Calculated properties

formula & system & method & remark & result \\
\hline
Ge(100)-(2×1), with one H on each dimer atom & surface Ge atom (bonded to H and 2 Ge, and to F of the adsorbate; level with the adsorbate-free surface's top heavy atom; one of 2 alike) beside reacted ClF3 (split into ClF (on H) and 2 × F (on Ge)), coverage 0.78 per nm² & r²SCAN on r²SCAN+rVV10 geometries & other products may be lower & initial-state Bader charge of Ge (no core hole) 0.90 e; net Bader charge of the core-ionized germanium atom, core-hole charge included 0.77 e; initial-state Ge 3d5/2 CLS range over like atoms (max − min) 0.16 eV \\
heavily Ge-doped ZnO (P6₃mc) at a doping level of 8.8×10²⁰ cm⁻³ (2.08% of Zn replaced) & neutral dopants in a periodic supercell, lattice constants fixed at the undoped r2SCAN values, 3m site symmetry, without SOC & TASK on r²SCAN geometries & not checked against measurements & ratio of free-electron concentration to dopant concentration 2 \\